{"compound": "wurtzite ZnO", "space_group": "P63mc", "system": "+1.6% biaxial strain in the (11-20) plane", "measured": "unstrained ZnO (zincite, P63mc): electron mobility 200 cm²/(V s) (lattice mobility)", "method": "PBEsol on HSE06 bands + SOC", "direction-averaged μe at 300 K [cm²/Vs]": 366.4, "electron mobility (strain-plane average, 300 K) [cm²/Vs]": 361.8, "300 K electron mobility, perpendicular to the plane of strain [cm²/Vs]": 375.6}
{"compound": "ordered In0.25Ga0.25Al0.5P", "space_group": "Amm2, no. 38", "method": "PBEsol on HSE06 bands + SOC", "direction-averaged μe at 300 K [cm²/Vs]": 245.0, "electron mobility (strain-plane average, 300 K) [cm²/Vs]": 216.5, "300 K electron mobility, perpendicular to the plane of strain [cm²/Vs]": 301.9, "300 K hole mobility μp, avg. over crystal directions [cm²/Vs]": 223.7, "μh (strain-plane average, 300 K) [cm²/Vs]": 248.9, "hole mobility perpendicular to the strained plane at 300 K [cm²/Vs]": 173.1}
{"compound": "AlBN2", "space_group": "Cm, no. 8", "system": "-0.5% biaxial strain in the (010) plane", "method": "PBEsol on HSE06 bands + SOC", "direction-averaged μe at 300 K [cm²/Vs]": 40.44, "electron mobility (strain-plane average, 300 K) [cm²/Vs]": 28.61, "300 K electron mobility, perpendicular to the plane of strain [cm²/Vs]": 64.09, "300 K hole mobility μp, avg. over crystal directions [cm²/Vs]": 12.98, "μh (strain-plane average, 300 K) [cm²/Vs]": 2.796, "hole mobility perpendicular to the strained plane at 300 K [cm²/Vs]": 33.34}
{"compound": "ordered In0.5Ga0.5S0.5Se0.5", "space_group": "Cm, no. 8", "system": "-1.5% biaxial strain in the (001) plane", "method": "PBEsol on HSE06 bands + SOC", "direction-averaged μe at 300 K [cm²/Vs]": 180.2, "electron mobility (strain-plane average, 300 K) [cm²/Vs]": 199.2, "300 K electron mobility, perpendicular to the plane of strain [cm²/Vs]": 142.1, "300 K hole mobility μp, avg. over crystal directions [cm²/Vs]": 59.80, "μh (strain-plane average, 300 K) [cm²/Vs]": 77.92, "hole mobility perpendicular to the strained plane at 300 K [cm²/Vs]": 23.58}
{"compound": "ordered Mg0.75Hg0.25S", "space_group": "P-43m, no. 215", "system": "-1.5% uniaxial strain along [001]", "method": "PBEsol on HSE06 bands + SOC", "direction-averaged μe at 300 K [cm²/Vs]": 195.1, "μe along the stress axis at 300 K [cm²/Vs]": 193.5, "average μe perpendicular to the stress direction at T = 300 K [cm²/Vs]": 195.9}
{"compound": "B4P2AsSb", "space_group": "P-4m2, no. 115", "system": "-4.5% uniaxial strain along [001]", "method": "PBEsol on HSE06 bands + SOC", "remark": "doubtful", "direction-averaged μe at 300 K [cm²/Vs]": 1640, "μe along the stress axis at 300 K [cm²/Vs]": 291.0, "average μe perpendicular to the stress direction at T = 300 K [cm²/Vs]": 2315}
{"compound": "B3PAsSb", "space_group": "P3m1, no. 156", "system": "-0.8% uniaxial strain along [0001]", "method": "PBEsol on HSE06 bands + SOC", "direction-averaged μe at 300 K [cm²/Vs]": 813.5, "μe along the stress axis at 300 K [cm²/Vs]": 722.6, "average μe perpendicular to the stress direction at T = 300 K [cm²/Vs]": 859.0, "300 K hole mobility μp, avg. over crystal directions [cm²/Vs]": 2266, "μh along the stress axis at 300 K [cm²/Vs]": 817.2, "average hole mobility perpendicular to the stress at 300 K [cm²/Vs]": 2991}
{"compound": "GaBNP", "space_group": "P3m1, no. 156", "method": "PBEsol on HSE06 bands + SOC", "direction-averaged μe at 300 K [cm²/Vs]": 1074, "mobility of electrons within the basal plane at T = 300 K [cm²/Vs]": 930.6, "electron mobility along the c axis at 300 K [cm²/Vs]": 1360, "electron mobility (strain-plane average, 300 K) [cm²/Vs]": 1145, "300 K electron mobility, perpendicular to the plane of strain [cm²/Vs]": 930.6, "300 K hole mobility μp, avg. over crystal directions [cm²/Vs]": 211.4}
{"compound": "SrPtH2", "space_group": "R-3m", "method": "PBEsol on HSE06 bands + SOC", "direction-averaged μe at 300 K [cm²/Vs]": 58.52, "mobility of electrons within the basal plane at T = 300 K [cm²/Vs]": 80.88, "electron mobility along the c axis at 300 K [cm²/Vs]": 13.82, "300 K hole mobility μp, avg. over crystal directions [cm²/Vs]": 21.70, "basal-plane hole mobility at 300 K [cm²/Vs]": 29.60, "c-axis μp at 300 K [cm²/Vs]": 5.883}
{"compound": "TaNO", "space_group": "I41md", "method": "PBEsol on HSE06 bands + SOC", "direction-averaged μe at 300 K [cm²/Vs]": 172.2, "mobility of electrons within the basal plane at T = 300 K [cm²/Vs]": 232.8, "electron mobility along the c axis at 300 K [cm²/Vs]": 51.16, "electron mobility (strain-plane average, 300 K) [cm²/Vs]": 232.8, "300 K electron mobility, perpendicular to the plane of strain [cm²/Vs]": 51.16, "300 K hole mobility μp, avg. over crystal directions [cm²/Vs]": 105.1}
{"compound": "GaAlP2", "space_group": "P-4m2", "system": "+4.5% shear strain between [100] and [001]", "method": "PBEsol on HSE06 bands + SOC", "direction-averaged μe at 300 K [cm²/Vs]": 299.6, "300 K hole mobility μp, avg. over crystal directions [cm²/Vs]": 279.9}
{"compound": "RbBiS2", "space_group": "R3m, no. 160", "method": "PBEsol on HSE06 bands + SOC", "direction-averaged μe at 300 K [cm²/Vs]": 58.10, "mobility of electrons within the basal plane at T = 300 K [cm²/Vs]": 76.94, "electron mobility along the c axis at 300 K [cm²/Vs]": 20.43}
{"compound": "ordered In0.5Al0.5P0.5As0.5", "space_group": "R3m, no. 160", "system": "at 3 GPa", "method": "PBEsol on HSE06 bands + SOC", "direction-averaged μe at 300 K [cm²/Vs]": 400.4, "mobility of electrons within the basal plane at T = 300 K [cm²/Vs]": 355.7, "electron mobility along the c axis at 300 K [cm²/Vs]": 489.6, "300 K hole mobility μp, avg. over crystal directions [cm²/Vs]": 213.2, "basal-plane hole mobility at 300 K [cm²/Vs]": 266.7, "c-axis μp at 300 K [cm²/Vs]": 106.1}
{"compound": "LiHfRhPb", "space_group": "F-43m, no. 216", "method": "PBEsol on HSE06 bands + SOC", "direction-averaged μe at 300 K [cm²/Vs]": 12.34, "300 K hole mobility μp, avg. over crystal directions [cm²/Vs]": 82.74}
{"compound": "MgCdO2", "space_group": "R3m", "method": "PBEsol on HSE06 bands + SOC", "direction-averaged μe at 300 K [cm²/Vs]": 183.7, "mobility of electrons within the basal plane at T = 300 K [cm²/Vs]": 170.4, "electron mobility along the c axis at 300 K [cm²/Vs]": 210.2}
{"compound": "GeSiC2", "space_group": "P-4m2", "system": "+3% biaxial strain in the (001) plane", "method": "PBEsol on HSE06 bands + SOC", "remark": "doubtful", "direction-averaged μe at 300 K [cm²/Vs]": 507.9, "electron mobility (strain-plane average, 300 K) [cm²/Vs]": 694.5, "300 K electron mobility, perpendicular to the plane of strain [cm²/Vs]": 134.6, "300 K hole mobility μp, avg. over crystal directions [cm²/Vs]": 130.7, "μh (strain-plane average, 300 K) [cm²/Vs]": 125.0, "hole mobility perpendicular to the strained plane at 300 K [cm²/Vs]": 142.0}
{"compound": "BN", "space_group": "F-43m", "system": "+1.6% biaxial strain in the (110) plane", "measured": "BN (cubic, F-43m): hole mobility 500 cm²/(V s) (5e+18 carriers per cm³, Hall mobility, p-type); BN (zincblende, F-43m): electron mobility 200 cm²/(V s) (n-type, highest achieved, donor density 6e16 cm-3)", "method": "PBEsol on HSE06 bands + SOC", "direction-averaged μe at 300 K [cm²/Vs]": 975.8, "electron mobility (strain-plane average, 300 K) [cm²/Vs]": 992.8, "300 K electron mobility, perpendicular to the plane of strain [cm²/Vs]": 941.9, "300 K hole mobility μp, avg. over crystal directions [cm²/Vs]": 397.5, "μh (strain-plane average, 300 K) [cm²/Vs]": 265.4, "hole mobility perpendicular to the strained plane at 300 K [cm²/Vs]": 661.5}
{"compound": "NbRuP", "space_group": "F-43m, no. 216", "method": "PBEsol on HSE06 bands + SOC", "direction-averaged μe at 300 K [cm²/Vs]": 676.5, "300 K hole mobility μp, avg. over crystal directions [cm²/Vs]": 162.5}
{"compound": "AlB2N3", "space_group": "I-4m2", "system": "+2.25% biaxial strain in the (110) plane", "method": "PBEsol on HSE06 bands + SOC", "direction-averaged μe at 300 K [cm²/Vs]": 626.7, "electron mobility (strain-plane average, 300 K) [cm²/Vs]": 733.0, "300 K electron mobility, perpendicular to the plane of strain [cm²/Vs]": 414.2, "300 K hole mobility μp, avg. over crystal directions [cm²/Vs]": 145.9, "μh (strain-plane average, 300 K) [cm²/Vs]": 123.3, "hole mobility perpendicular to the strained plane at 300 K [cm²/Vs]": 191.0}
{"compound": "NaScTe2", "space_group": "P-3m1, no. 164", "method": "PBEsol on HSE06 bands + SOC", "direction-averaged μe at 300 K [cm²/Vs]": 19.98, "mobility of electrons within the basal plane at T = 300 K [cm²/Vs]": 26.59, "electron mobility along the c axis at 300 K [cm²/Vs]": 6.763, "300 K hole mobility μp, avg. over crystal directions [cm²/Vs]": 112.4, "basal-plane hole mobility at 300 K [cm²/Vs]": 158.6, "c-axis μp at 300 K [cm²/Vs]": 19.95}
{"compound": "LiZrPdAl", "space_group": "F-43m, no. 216", "method": "PBEsol on HSE06 bands + SOC", "direction-averaged μe at 300 K [cm²/Vs]": 70.19, "300 K hole mobility μp, avg. over crystal directions [cm²/Vs]": 77.45}
{"compound": "RbBe4As3", "space_group": "P4/mmm, no. 123", "method": "PBEsol on HSE06 bands + SOC", "direction-averaged μe at 300 K [cm²/Vs]": 117.0, "mobility of electrons within the basal plane at T = 300 K [cm²/Vs]": 143.9, "electron mobility along the c axis at 300 K [cm²/Vs]": 63.15, "300 K hole mobility μp, avg. over crystal directions [cm²/Vs]": 86.14, "basal-plane hole mobility at 300 K [cm²/Vs]": 124.2, "c-axis μp at 300 K [cm²/Vs]": 10.09}
{"compound": "CaNa2S2", "space_group": "P-3m1, no. 164", "method": "PBEsol on HSE06 bands + SOC", "direction-averaged μe at 300 K [cm²/Vs]": 99.18, "mobility of electrons within the basal plane at T = 300 K [cm²/Vs]": 98.40, "electron mobility along the c axis at 300 K [cm²/Vs]": 100.8}
{"compound": "ordered Sc0.5In0.5N", "space_group": "C2/m, no. 12", "method": "PBEsol on HSE06 bands + SOC", "direction-averaged μe at 300 K [cm²/Vs]": 246.6}
{"compound": "ordered In0.5Ga0.5N", "space_group": "R-3m, no. 166", "system": "-0.8% biaxial strain in the (10-10) plane", "method": "PBEsol on HSE06 bands + SOC", "direction-averaged μe at 300 K [cm²/Vs]": 492.9, "electron mobility (strain-plane average, 300 K) [cm²/Vs]": 517.4, "300 K electron mobility, perpendicular to the plane of strain [cm²/Vs]": 443.9}
{"compound": "2H-WS2", "space_group": "P63/mmc, no. 194", "method": "PBEsol on HSE06 bands + SOC", "direction-averaged μe at 300 K [cm²/Vs]": 215.1, "mobility of electrons within the basal plane at T = 300 K [cm²/Vs]": 215.8, "electron mobility along the c axis at 300 K [cm²/Vs]": 213.8, "300 K hole mobility μp, avg. over crystal directions [cm²/Vs]": 874.2, "basal-plane hole mobility at 300 K [cm²/Vs]": 1007, "c-axis μp at 300 K [cm²/Vs]": 609.3}
{"compound": "ordered ZnSe0.5Te0.5", "space_group": "P-4m2, no. 115", "system": "+1% uniaxial strain along [001]", "method": "PBEsol on HSE06 bands + SOC", "direction-averaged μe at 300 K [cm²/Vs]": 802.0, "μe along the stress axis at 300 K [cm²/Vs]": 852.4, "average μe perpendicular to the stress direction at T = 300 K [cm²/Vs]": 776.8, "300 K hole mobility μp, avg. over crystal directions [cm²/Vs]": 151.0, "μh along the stress axis at 300 K [cm²/Vs]": 100.6, "average hole mobility perpendicular to the stress at 300 K [cm²/Vs]": 176.1}
{"compound": "ordered Mg0.75Zn0.25O", "space_group": "P3m1, no. 156", "system": "+2% uniaxial strain along [0001]", "method": "PBEsol on HSE06 bands + SOC", "direction-averaged μe at 300 K [cm²/Vs]": 194.6, "μe along the stress axis at 300 K [cm²/Vs]": 170.6, "average μe perpendicular to the stress direction at T = 300 K [cm²/Vs]": 206.6}
{"compound": "ordered Ge0.25Si0.75", "space_group": "Pmma, no. 51", "system": "-1% uniaxial strain along [100]", "method": "PBEsol on HSE06 bands + SOC", "remark": "doubtful", "direction-averaged μe at 300 K [cm²/Vs]": 614.7, "μe along the stress axis at 300 K [cm²/Vs]": 613.7, "average μe perpendicular to the stress direction at T = 300 K [cm²/Vs]": 615.2, "300 K hole mobility μp, avg. over crystal directions [cm²/Vs]": 2475, "μh along the stress axis at 300 K [cm²/Vs]": 5034, "average hole mobility perpendicular to the stress at 300 K [cm²/Vs]": 1196}
{"compound": "Mg2SSe", "space_group": "P3m1", "method": "PBEsol on HSE06 bands + SOC", "direction-averaged μe at 300 K [cm²/Vs]": 234.4, "mobility of electrons within the basal plane at T = 300 K [cm²/Vs]": 242.6, "electron mobility along the c axis at 300 K [cm²/Vs]": 218.0, "300 K hole mobility μp, avg. over crystal directions [cm²/Vs]": 14.64, "basal-plane hole mobility at 300 K [cm²/Vs]": 20.90, "c-axis μp at 300 K [cm²/Vs]": 2.137}
{"compound": "ordered AlAs0.5Sb0.5", "space_group": "R3m, no. 160", "method": "PBEsol on HSE06 bands + SOC", "direction-averaged μe at 300 K [cm²/Vs]": 2895, "mobility of electrons within the basal plane at T = 300 K [cm²/Vs]": 3095, "electron mobility along the c axis at 300 K [cm²/Vs]": 2496, "μe along the stress axis at 300 K [cm²/Vs]": 2496, "average μe perpendicular to the stress direction at T = 300 K [cm²/Vs]": 3095, "300 K hole mobility μp, avg. over crystal directions [cm²/Vs]": 647.2}
{"compound": "ordered Sc0.5In0.25Ga0.25N", "space_group": "P3m1, no. 156", "system": "-0.8% uniaxial strain along [0001]", "method": "PBEsol on HSE06 bands + SOC", "direction-averaged μe at 300 K [cm²/Vs]": 404.9, "μe along the stress axis at 300 K [cm²/Vs]": 216.0, "average μe perpendicular to the stress direction at T = 300 K [cm²/Vs]": 499.4, "300 K hole mobility μp, avg. over crystal directions [cm²/Vs]": 18.59, "μh along the stress axis at 300 K [cm²/Vs]": 0.058, "average hole mobility perpendicular to the stress at 300 K [cm²/Vs]": 27.86}